First-principles data

Task: estimate the DFT-PBEsol result for Pb_1 on Ir(100) (remark: the same calculation in r2SCAN+rVV10 missed its lab check on barriers).
Answer: hopping diffusion barrier in the easiest direction 0.562 eV

Task: estimate the rev-vdW-DF2 result for a single Al adatom on bare ZrN(100) (remark: the same calculation in r2SCAN+rVV10 missed its lab check on barriers; the program warned about an electronic state).
Answer: hopping diffusion barrier in the easiest direction 1.043 eV

Q: What does RPBE give for a single Ta adatom on W(100) (remark: the same calculation in r2SCAN+rVV10 missed its lab check on barriers)?
A: The hopping diffusion barrier in the easiest direction is 1.761 eV, the hopping diffusion barrier in the second easiest direction is 1.791 eV and the barrier for exchange with a surface atom is 2.095 eV.

Q: What does RPBE give for Y_1 on Pt(111) (remark: the same calculation in r2SCAN+rVV10 missed its lab check on barriers)?
A: The hopping diffusion barrier in the easiest direction is 0.136 eV.